Simulation summary

Hf2SSeTe2 [Cm], neutral V_Se (site 1 of 2), 24-atom simulation cell, with respect to the elemental phases by PBE+D3(BJ) → defect formation energy 3.98 eV
ScInAl2O6 [P-3m1], neutral O vacancy (site 1 of 3), 30-atom cell, from the pure elements by DFT-PBE (remark: doubtful: it includes the strain energy of another functional's geometry) → defect formation energy 6.42 eV
Ti2HfCN2 [P3m1], neutral V_N (next to 3 Hf and 3 Ti), 24-atom simulation cell, with respect to the elemental phases by DFT-PBEsol → defect formation energy 3.19 eV
ordered Zr0.5Ti0.5O2 [Pmc2_1], neutral V_O (next to 2 Ti and 1 Zr), 24-atom simulation cell, with respect to the elemental phases by MACE-MPA-0 (machine-learned potential) (remark: doubtful) → defect formation energy 5.00 eV
ordered Ge0.25Si0.75O2 [C2], neutral V_Si (site 2 of 2), 24-atom simulation cell, with respect to the elemental phases by LAK (remark: doubtful: it includes the strain energy of another functional's geometry) → defect formation energy 15.88 eV
TaV4Cr [F-43m], neutral Cr-on-V antisite, 24-atom cell, from the pure elements by DFT-PBE → defect formation energy -0.11 eV
Hf4SSe6Te [Pm], neutral V_Se (site 2 of 6), 24-atom simulation cell, with respect to the elemental phases by PBE+D3(BJ) → defect formation energy 3.87 eV
cubic Laves phase ZrZn2, neutral V_Zn, in the zinc-rich limit, using a cell of 24 atoms by PET-MAD-S 1.6 (machine-learned potential) → defect formation energy 2.17 eV
rock-salt LaAs [Fm-3m], neutral As vacancy, 32-atom cell, La-rich by DFT-PBE → defect formation energy 0.02 eV
MgCNi3 [Pm-3m], neutral Ni-on-Mg antisite, 35-atom cell, from the pure elements by PET-OMat-S (machine-learned potential) → defect formation energy 1.75 eV
InGaPAs [Cm], neutral As vacancy (next to 1 Ga and 3 In), 36-atom cell, from the pure elements by DFT (r2SCAN) (remark: doubtful: it includes the strain energy of another functional's geometry) → defect formation energy 2.88 eV
TiRu2NbO8 [Cmm2], neutral V_Ru (site 1 of 2), 24-atom simulation cell, with respect to the elemental phases by DFT-PBEsol → defect formation energy 3.55 eV
Mg2GaAl3O8 [Cm], neutral V_O (site 2 of 8), 28-atom simulation cell, with respect to the elemental phases by MACE-MPA-0 (machine-learned potential) → defect formation energy 4.78 eV
SnPtS2Se2 [P3m1], neutral V_Pt, 24-atom simulation cell, with respect to the elemental phases by PBE+D3(BJ) → defect formation energy 3.32 eV
ordered Sb2S1.5Te1.5 [P-1], neutral S_Sb (site 2 of 2), 30-atom simulation cell, with respect to the elemental phases by DFT (LDA) → defect formation energy 1.19 eV
Hf2ZrTiO8 [I-42m], neutral Hf vacancy, 24-atom cell, from the pure elements by DFT-PBE (remark: doubtful) → defect formation energy 16.41 eV